With CHGNet 0.3.0 (machine-learned potential), we obtain for the Ti-Fe compound TiFe₅ in F4̄3m (at 5 GPa) a lowest zone-centre optic mode frequency (negative when imaginary) of -31.29 cm⁻¹.
Calculations on C49 zirconium disilicide (+3% uniaxial strain along [100]) with PET-OMat-S (machine-learned potential) yield a lowest zone-centre optic mode frequency (negative when imaginary) of 134.8 cm⁻¹.
Calculations on AlSiTe₃ in P3̄1m with r2SCAN+rVV10 yield a lowest zone-centre optic mode frequency (negative when imaginary) of 68.96 cm⁻¹.
Calculations on yttrium scandium indium nitride (YScInN₃) in P2/m with DFT-PBEsol yield a lowest zone-centre optic mode frequency (negative when imaginary) of 87.08 cm⁻¹.
With HSE06+D3, we obtain for YHBrI in P6₃mc (-1% uniaxial strain along [0001]) a lowest zone-centre optic mode frequency (negative when imaginary) of 12.30 cm⁻¹.
With hybrid DFT (HSE06), we obtain for ordered CdS₀.₆Se₀.₄ in I4̄m2 a lowest zone-centre optic mode frequency (negative when imaginary) of 38.84 cm⁻¹.
Calculations on CaCo₂SiSb in I4mm (-2.4% biaxial strain in the (001) plane) with hybrid DFT (HSE06) yield a lowest zone-centre optic mode frequency (negative when imaginary) of 172.0 cm⁻¹.
Calculations on HgZn₄S₄Te in R3m with Stillinger-Weber (force field) yield a lowest zone-centre optic mode frequency (negative when imaginary) of 37.52 cm⁻¹.
With DFT-PBEsol, we obtain for the Zr-Pd-Zn compound ZrPd₂Zn₃ in P4mm a lowest zone-centre optic mode frequency (negative when imaginary) of 83.89 cm⁻¹.
With MACE-MPA-0 (machine-learned potential), we obtain for the Ti-Al-Co compound TiAlCo₄ in F4̄3m a lowest zone-centre optic mode frequency (negative when imaginary) of 46.80 cm⁻¹.
With PET-OMat-S (machine-learned potential), we obtain for ScCuSe2 in R-3m a lowest zone-centre optic mode frequency (negative when imaginary) of 75.68 cm⁻¹.
With DFT-PBEsol, we obtain for Ga2Al4N3As3 in Cm a lowest zone-centre optic mode frequency (negative when imaginary) of 45.52 cm⁻¹.
With rev-vdW-DF2, we obtain for TaSiP in P4/nmm a lowest zone-centre optic mode frequency (negative when imaginary) of 95.56 cm⁻¹.
Calculations on NaCd₂ScSe₃S in Cm with MACE-MPA-0+D3(BJ) (machine-learned potential) yield a lowest zone-centre optic mode frequency (negative when imaginary) of 38.87 cm⁻¹.
With optB86b-vdW, we obtain for A15 Cr₃Pt (at 6 GPa) a lowest zone-centre optic mode frequency (negative when imaginary) of 83.16 cm⁻¹.
With hybrid DFT (HSE06), we obtain for WC-type niobium(III) nitride (+3.6% shear strain between [11-20] and [0001]) a lowest zone-centre optic mode frequency (negative when imaginary) of 509.3 cm⁻¹.
With DFT-PBEsol, we obtain for the Co-Rh compound Co₄Rh in I4/m a lowest zone-centre optic mode frequency (negative when imaginary) of 164.9 cm⁻¹.
With MACE-MPA-0 (machine-learned potential), we obtain for MgLuNO in Pmc2₁ (on the lattice of MgLaNO) a lowest zone-centre optic mode frequency (negative when imaginary) of 71.78 cm⁻¹.
Calculations on ordered Cd₀.₆Hg₀.₄Se in R3m (-0.5% biaxial strain in the (10-10) plane) with PET-OMat-S (machine-learned potential) yield a lowest zone-centre optic mode frequency (negative when imaginary) of 17.94 cm⁻¹.
With DFT (r2SCAN), we obtain for the Ni-Cd-In compound Ni₉CdIn₂ in P3̄m1 (on the lattice of Pt9CdIn2) a lowest zone-centre optic mode frequency (negative when imaginary) of -77.00 cm⁻¹.
Calculations on sodium bismuth tantalum oxide (NaBi₂TaO₆) in R3 (+3% biaxial strain in the (10-10) plane, other dimensions held) with DFT-PBEsol yield a lowest zone-centre optic mode frequency (negative when imaginary) of 70.71 cm⁻¹, a mean electronic dielectric constant ε_∞ of 5.372 and a n_avg (long-wavelength limit, mean over directions) of 2.318.
With DFT-PBEsol, we obtain for Al₄NP₂Sb in P4̄m2 (+1.6% biaxial strain in the (110) plane, other dimensions held) a lowest zone-centre optic mode frequency (negative when imaginary) of 63.60 cm⁻¹.
Calculations on TlGaPBi in Cc with DFT-PBEsol yield a lowest zone-centre optic mode frequency (negative when imaginary) of 23.61 cm⁻¹.
Calculations on cobalt platinum nickel silicide (CoPt₂NiSi₂) in R3m (-0.75% biaxial strain in the (0001) plane) with SevenNet-0 (machine-learned potential) (remark: doubtful: it relaxed to a cell whose proportions differ from the given one's by over 8%) yield a lowest zone-centre optic mode frequency (negative when imaginary) of 76.96 cm⁻¹.
Calculations on Au₂HgSiTe₄ in I4̄2m with MACE-MPA-0 (machine-learned potential) yield a lowest zone-centre optic mode frequency (negative when imaginary) of 22.85 cm⁻¹.
Calculations on antiperovskite Mn₃PtN (on the lattice of Mn3CuN) with DFT (r2SCAN) yield a lowest zone-centre optic mode frequency (negative when imaginary) of 144.5 cm⁻¹.
Calculations on Cu4Zn2Si2Se5S3 in P1 (+4.5% shear strain between [001] and [100]) with DFT (r2SCAN) yield a lowest zone-centre optic mode frequency (negative when imaginary) of 54.65 cm⁻¹.
With SevenNet-l3i5+D3(BJ) (machine-learned potential), we obtain for Zn₂TiGeO₆ in R3 a lowest zone-centre optic mode frequency (negative when imaginary) of 107.2 cm⁻¹.
With PET-OMat-S (machine-learned potential), we obtain for copper zinc aluminum telluride (CuZn₂AlTe₄) in I4̄2m a lowest zone-centre optic mode frequency (negative when imaginary) of 53.95 cm⁻¹, an isotropic average of the lattice thermal conductivity tensor at 300 K of 8.175 W/mK, an in-plane (⊥ c) lattice thermal conductivity at 300 K of 8.318 W/mK, a κ_L along the c axis at 300 K of 7.890 W/mK and a κ_l,avg (300 K, no isotope scattering) of 8.371 W/mK.
With DFT-PBEsol, we obtain for MgCdTeS in Pm (+5.4% shear strain between [001] and [010]) a lowest zone-centre optic mode frequency (negative when imaginary) of 24.50 cm⁻¹.
Calculations on the Fe-Al-Pb compound Fe₃Al₂Pb in P6̄m2 with DFT-PBEsol yield a lowest zone-centre optic mode frequency (negative when imaginary) of 108.3 cm⁻¹.
Calculations on LaRh₂B₂C in I4/mmm with MACE-MPA-0 (machine-learned potential) yield a lowest zone-centre optic mode frequency (negative when imaginary) of 91.67 cm⁻¹.